First-principles data

harmonic transition-state theory on optB88-vdW//rev-vdW-DF2 predicts that the bond scission of adsorbed CH3C(CH2)CH3 that gives CH3C(CH)CH3* and H* on ruthenium (10-11) (remark: the same calculation in rev-vdW-DF2 missed its lab check on barriers) has a log10 of the forward rate constant in s⁻¹ (200 °C) of 10.3, a log10 of the forward rate constant in s⁻¹ (300 °C) of 10.8, a log10 of the forward rate constant in s⁻¹ (400 °C) of 11.2, a log10 of the backward rate constant in s⁻¹ (300 °C, per site at unit coverages) of 6.9 and a log10 of the reaction probability per collision from the gas (300 °C) of 0.0.

transition-state theory on rev-vdW-DF2//r2SCAN+rVV10 gives the reaction [C4H11N]* + MoO2Cl2 → [C4H11N]·MoO2Cl2 at a full inhibitor layer of butylamine (bound by BuNH2 → C4H11N*; 1.7 per nm²) on a-Si3N4 with 4.3 NH2/nm² and 4.3 NH/nm² (lateral cell area 1.16 nm², under 10 Pa of gas) (remark: not checked against measurements; an unconfirmed saddle; its edge-sharing tetrahedra may be unusually reactive; one patch of a glass that a learned potential made; the slab has a lower form; with estimated vibrations) a Arrhenius activation energy of the reaction from the adsorbed state (400 °C) of 0.79 eV, a log10 of the rate constant of the reaction from the adsorbed state in s⁻¹ (400 °C) of 7.3, a log10 of the reverse rate constant in s⁻¹ (400 °C) of 9.5 and a log10 of the reaction probability per collision (400 °C) of 0.0.